Simulation summary

pair of neutral Te and Pb atoms in vacuum, lowest electronic state found, interaction energy divided by the bare nuclear Coulomb repulsion; scalar-relativistic r2SCAN (remark: not checked against measurements); screening function (0.4 Å apart) 0.0593; screening function (0.45 Å apart) 0.0469; screening function (0.5 Å apart) 0.0380; screening function (0.6 Å apart) 0.0257; screening function (0.7 Å apart) 0.0175; screening function (0.8 Å apart) 0.0122
pair of neutral Kr and Nb atoms in vacuum, lowest electronic state found, interaction energy divided by the bare nuclear Coulomb repulsion; scalar-relativistic r2SCAN (remark: not checked against measurements); screening function (0.3 Å apart) 0.131; screening function (0.35 Å apart) 0.102; screening function (0.4 Å apart) 0.0813; screening function (0.45 Å apart) 0.0668; screening function (0.5 Å apart) 0.0534; screening function (0.6 Å apart) 0.0345
pair of neutral Li and Mn atoms in vacuum, lowest electronic state found, interaction energy divided by the bare nuclear Coulomb repulsion; scalar-relativistic r2SCAN (remark: not checked against measurements); screening function (1.3 Å apart) 0.00675; screening function (1.4 Å apart) 0.00529; screening function (1.5 Å apart) 0.00413; screening function (1.6 Å apart) 0.00315; screening function (1.8 Å apart) 0.00160; screening function (2 Å apart) 0.000517
an isolated pair of neutral Ca and Ir atoms, lowest electronic state found, the interaction energy over the bare nuclei's repulsion; scalar-relativistic r2SCAN (remark: not checked against measurements); screening function (0.3 Å apart) 0.119; screening function (0.35 Å apart) 0.0927; screening function (0.4 Å apart) 0.0729; screening function (0.45 Å apart) 0.0577; screening function (0.5 Å apart) 0.0462; screening function (0.6 Å apart) 0.0307
an isolated pair of neutral Br and Sb atoms, lowest electronic state found, the interaction energy over the bare nuclei's repulsion; scalar-relativistic r2SCAN (remark: not checked against measurements); screening function (0.7 Å apart) 0.0243; screening function (0.8 Å apart) 0.0169; screening function (0.9 Å apart) 0.0117; screening function (1 Å apart) 0.00824; screening function (1.1 Å apart) 0.00593; screening function (1.2 Å apart) 0.00431
pair of neutral Co and Mo atoms in vacuum, lowest electronic state found, interaction energy divided by the bare nuclear Coulomb repulsion; scalar-relativistic r2SCAN (remark: not checked against measurements; r2SCAN's free Co atom has a configuration that isn't the lowest in CCSD(T)); screening function (1.5 Å apart) 0.000477; screening function (1.6 Å apart) 0.000225; screening function (1.8 Å apart) -1.06e-05; screening function (2 Å apart) -0.000114
pair of neutral C and Sc atoms in vacuum, lowest electronic state found, interaction energy divided by the bare nuclear Coulomb repulsion; scalar-relativistic r2SCAN (remark: not checked against measurements); screening function (0.1 Å apart) 0.514; screening function (0.125 Å apart) 0.451; screening function (0.15 Å apart) 0.400; screening function (0.2 Å apart) 0.316; screening function (0.25 Å apart) 0.249; screening function (0.3 Å apart) 0.198
pair of neutral Rh and Lu atoms in vacuum, lowest electronic state found, interaction energy divided by the bare nuclear Coulomb repulsion; scalar-relativistic r2SCAN (remark: not checked against measurements); screening function (0.8 Å apart) 0.0106; screening function (0.9 Å apart) 0.00692; screening function (1 Å apart) 0.00453; screening function (1.1 Å apart) 0.00297; screening function (1.2 Å apart) 0.00192; screening function (1.3 Å apart) 0.00121
pair of neutral He and Br atoms in vacuum, lowest electronic state found, interaction energy divided by the bare nuclear Coulomb repulsion; scalar-relativistic r2SCAN (remark: not checked against measurements); screening function (0.7 Å apart) 0.0432; screening function (0.8 Å apart) 0.0306; screening function (0.9 Å apart) 0.0225; screening function (1 Å apart) 0.0171; screening function (1.1 Å apart) 0.0130; screening function (1.2 Å apart) 0.00999
pair of neutral He and Kr atoms in vacuum, lowest electronic state found, interaction energy divided by the bare nuclear Coulomb repulsion; scalar-relativistic r2SCAN (remark: this method missed its lab check on noble gases' repulsion below 80 eV); screening function (1.3 Å apart) 0.0128; screening function (1.4 Å apart) 0.0101; screening function (1.5 Å apart) 0.00787; screening function (1.6 Å apart) 0.00605; screening function (1.8 Å apart) 0.00348; screening function (2 Å apart) 0.00193
pair of neutral O and Sr atoms in vacuum, lowest electronic state found, interaction energy divided by the bare nuclear Coulomb repulsion; scalar-relativistic r2SCAN (remark: not checked against measurements); screening function (1 Å apart) 0.00958; screening function (1.1 Å apart) 0.00593; screening function (1.2 Å apart) 0.00348; screening function (1.3 Å apart) 0.00177; screening function (1.4 Å apart) 0.000513; screening function (1.5 Å apart) -0.000426
pair of neutral Sr and Re atoms in vacuum, lowest electronic state found, interaction energy divided by the bare nuclear Coulomb repulsion; scalar-relativistic r2SCAN (remark: not checked against measurements; lacks spin-orbit coupling, which matters here); screening function (1.1 Å apart) 0.00383; screening function (1.2 Å apart) 0.00265; screening function (1.3 Å apart) 0.00184; screening function (1.4 Å apart) 0.00126; screening function (1.5 Å apart) 0.000842; screening function (1.6 Å apart) 0.000555